Compound	Space group	Case	Method	Remark	Result
bare, unpassivated NiSi(010) (space group No. 62, Pnma setting, b shortest)	-	Zr atom (bonded to 4 N, and to Ni and Si of the surface) of intact adsorbed Zr(NEtMe)4, 0.44 nm⁻² coverage	r2SCAN on r2SCAN+rVV10 geometries	the thin slab distorts; the surface is metastable, as it has a lower form; partly dissociated, with a bond stretched by over 18%	initial-state Bader charge of Zr (no core hole) 2.23 e; Q_Bader of Zr (final state, incl. core-hole charge) 1.89 e; ΔN_Bader of the adsorbate (core-hole state minus ground state, overestimates charge transfer) 1.05
HfZrO4	Pc	C on O's site next to La on Zr's site, polar orthorhombic phase, Hf and Zr in alternate (001) planes, charge -1, on the O site with 2 Hf at 2.13 to 2.25 Å and 2 Zr at 2.13 to 2.26 Å, atom: Zr with 6 O at 2.04 to 2.30 Å and 1 C at 2.13 Å, 2.1 Å from the defect	r²SCAN	-	ground-state partial charge on zirconium from Bader analysis 2.49 e; change in Zr Bader charge relative to the perfect crystal -0.18 e
one Zr atom on free-standing graphene with a divacancy rebuilt as three pentagons and three heptagons	-	where it lands	r2SCAN+rVV10	-	Bader charge on the Zr atom 1.42 e; atomic moment of zirconium by Hirshfeld analysis 1.25 Bohr magnetons; net spin moment 2 Bohr magnetons; r_min(Zr–C) 2.32 Å
WSi2	I4/mmm	Zr on the Si site	r²SCAN	-	Bader charge on Zr 1.42 e; Zr site moment, m(Zr) 0 Bohr magnetons; Ω_rel 12.5 Å3; shortest zirconium-silicon distance 2.67 Å; shortest zirconium-tungsten distance 2.68 Å